{"formula": "CsMg3PTe2", "sg": "P4_2/mmc, tetragonal", "xc": "r2SCAN", "computed bandgap [eV]": 1.80}